Simulation summary

Task: estimate the DFT-r2SCAN result for InGeF6 (space group R-3, no. 148) (element: Ge).
Answer: mean Ge 3d5/2 core-level shift due to screening 1.97 eV